First-principles data

formula, space group, system, functional, remark, result
CsSrSbBr6, P312, "(11-20) surface, 11.4 Å film", DFT-LDA, "doubtful: the cells may differ in a second way, such as a distortion that only some of them made, so their differences needn't come from the stated change", electron affinity 4.2 eV
potassium hexachloromanganate(IV) (K2MnCl6), "Fm-3m, cubic", -, PET-OMat-S (machine-learned potential), -, formation energy per atom -1.6 eV atom⁻¹